* Ni(111) with adsorbed TaCl5 and no other surface species or termination layer, molecular adsorbate, areal density 1.20 nm⁻²: rev-vdW-DF2 length of the shortest adsorbate-to-surface Ta-Ni bond 2.38 Å
* gaseous LaEtCl2, name: dichloro(ethyl)lanthanum: G0W0@ωB97X-D3(BJ)//ωB97X-D3(BJ) (remark: not checked against measurements) binding energy of the occupied level numbered 13 from the HOMO, degenerate sets counted once 26.5 eV, binding energy of the occupied level numbered 14 from the HOMO, degenerate sets counted once 26.8 eV
* pristine p(2×2)-reconstructed Ge(100) with buckled dimers, F atom (bonded to Ge of the surface; F-surface Ge 1.77 Å) of reacted SF4 (split into F2S (on Ge) and 2 × F (on Ge)), adsorbate coverage of 0.78 per nm²: PBEsol ΔSCF on r2SCAN+rVV10 geometries (remark: its lab check passed, but had no case like this; other products may be lower) F 1s core ionization energy (relative to the vacuum level of the surface with no adsorbate, calibrated using one experimental peak) 688.50 eV
* F-43m InP containing 6.1×10²⁰ cm⁻³ of Cl_P defects (3.12% of P sites), periodic array of neutral dopants, at the undoped r2SCAN+rVV10 lattice, site symmetry m, no spin-orbit coupling: TASK on r2SCAN geometries (remark: not checked against measurements; the host is distorted throughout the cell; other states lie between the host-like edges) computed change in the gap between the host-like VBM and CBM on doping 0.067 eV
* one Sb adatom at the A step of Os(0001), the step with a square microfacet: transition-state theory on RPBE with r2SCAN+rVV10's prefactor (remark: the same calculation in r2SCAN+rVV10 missed its lab check on barriers; only a scale, as the barrier is under 3 kT) Γ_hop per path for step descent at 250 °C 8.8e+10 s⁻¹, Γ_hop per path for step descent at 400 °C 1.7e+11 s⁻¹
* SiH2CH3(ads) on Si-terminated t-WSi2(112) (F precoverage = 16.9 nm⁻²), A = 1.24 nm²: RPBE//rev-vdW-DF2 (remark: the same calculation in rev-vdW-DF2 missed its lab check on clean surfaces; the surface itself rearranges; the layer rearranges into a lower form than its reference; an adsorbed state may be short-lived; the layer has a lower arrangement that the search missed; may include a further rebuilding of the surface) change in adsorption energy relative to the clean surface (positive = weaker binding) 1.74 eV
* the reaction HCl* → Cl* + H* on Ru(0001) precovered with 6.9 Cl per nm², 1.02 nm² cell: r2SCAN+rVV10//rev-vdW-DF2 (remark: the same calculation in rev-vdW-DF2 missed its lab check on clean surfaces' barriers; an adsorbed state may be short-lived; the saddle is mainly another motion than the bond's breaking) Ea from the adsorbed reactant 0.17 eV
* paraguanajuatite (bismuth(III) selenide), As_i: DD-RSH-CAM (remark: a lower state may be missing; spin-orbit coupling matters here, and is left out; a charge may not be stable; this method missed its lab check) (+3/-1) transition level above the valence band 0.71 eV, (+3/-1) transition level below the conduction band 0.04 eV
* CH3CCHC(CH3)O/RuAl(110) with mixed Al/Ru termination: RPBE//rev-vdW-DF2 (remark: the same calculation in rev-vdW-DF2 missed its lab check) formation energy taking CH4(g), H2O(g) and H2(g) as reference states 5.76 eV
* amorphous In-Ga-Zn oxide (In:Ga:Zn = 1:1:2), In atom (bonded to 6 O; 3.28 Å from the defect) at interstitial H (charge +1; as a hydroxyl; nearest metals Zn at 2.4 Å, In at 2.6 Å, In at 2.7 Å, Zn at 2.9 Å and Zn at 3.0 Å): HSE06 on r2SCAN geometries (remark: such values missed their lab check, which had only other elements; a learned potential made the glass) ¹¹⁵In NMR quadrupolar coupling parameter C_Q -175 MHz
* (100)-oriented Si0.5Ge0.5 in the 2×1 dimer reconstruction with one chemisorbed H at every dimer atom, Cl atom (in Cl3Si; bonded to Si; one of 3 alike) of the adsorbed product of the step Si-H* + SiCl4 → Si-SiCl3* + HCl, adsorbate coverage of 0.82 per nm²: r2SCAN ΔSCF on r2SCAN+rVV10 geometries (remark: not checked against measurements; one random arrangement of the alloy; the product may have lower forms) ΔBE(Cl 2p3/2) vs. Cl bonded to Si in SiCl4(g) -2.30 eV, initial-state contribution to the Cl 2p3/2 core-level shift relative to Cl bonded to Si in gas-phase SiCl4 -0.54 eV, final-state contribution to the Cl 2p3/2 core-level shift relative to Cl bonded to Si in gas-phase SiCl4 -1.76 eV
* titanium disilicide (#70), randomly distributed Hf_Ti substitutional defects, concentration 19% on the titanium sublattice, 6.2 per 100 sites overall: LDA on PBEsol geometries density of states at the Fermi level 0.38 states/(eV atom)
* F dopant at the O site of amorphous In-Ga-O with cation ratio In:Ga = 1:2, O site originally coordinated by three Ga atoms at 1.88, 1.91 and 1.95 Å: DD-PBE0 (remark: a learned potential made the glass; not checked against measurements; one site in one model) Fermi level, counted upwards from the conduction band minimum, at which the ion takes two electrons and parts into a neutral O vacancy and a distant ion (charge +1) 0.31 eV
* ordered Mg0.5Zn0.5Se (#115), Ge_Mg, alloy with an ordered atomic arrangement: DFT-HSE06 r_min(Ge–Se), charge state q = +2 2.38 Å, Δr(Ge) from the lattice site, q = +2 0.01 Å
* Si-Si bond of SiH2-Si on an edge of an H-terminated ten-atom silicon cluster (a (100) surface model), oxidized by peroxyacetic acid in the presence of HF in water, multi-step oxidation pathway, 3 extra explicit waters, 1 mol L⁻¹ pre-associated etchant: ωB97M-V/SMD//B3LYP-D4 (remark: this method missed its lab check) Gibbs free energy of activation ΔG‡ at 25 °C for the greatest climb from the reactants or any previously reached minimum 120.8 kJ/mol, log10 of the Eyring rate constant per bond (s⁻¹) at 25 °C and 1 M preassociated etchant -8.4
* the reaction AlH(CH3)Cl* → AlHCl* + CH3* on Al/Cu-terminated θ-CuAl2(101): rev-vdW-DF2 (remark: this method missed its lab check) Ea from the adsorbed reactant 0.56 eV, energy of the activated complex relative to the reactant in the gas phase -0.90 eV